Simulation summary

Formula; Case; Method; Remark; C_Q (e²qQ/h) of ¹⁷O [MHz]
amorphous InGaZnO4 (cooled at 270 K/ps); "O atom (bonded to 2 Ga and 2 Zn; 2.70 Å from the defect) at an O vacancy (charge +2; the missing O was bonded to 1 In, 1 Ga and 2 Zn; nearest metals Ga at 2.2 Å, In at 2.4 Å, Zn at 2.7 Å, Zn at 2.9 Å and Ga at 3.3 Å)"; LAK on r2SCAN geometries; "such values missed their lab check; a learned potential made the glass"; 2.23